WC predicts that Fe2PtNi (110) (#47) (t_film = 8.5 Å) (remark: doubtful: it includes the strain energy of another functional's geometry) has a surface energy of 2.20 J/m2.
PET-OMAD-S+D3(BJ) (machine-learned potential) predicts that MgPbO2 (100) (#129) (t_film = 9.6 Å) has a surface energy of 1.14 J/m2.
PET-OMat-S (machine-learned potential) gives fluorite-type Al2Cu (110) (t_film = 8.2 Å) a surface energy of 1.27 J/m2.
LDA gives rock-salt TiN (110) (t_film = 8.9 Å) (remark: doubtful: it includes the strain energy of another functional's geometry) a surface energy of 3.19 J/m2.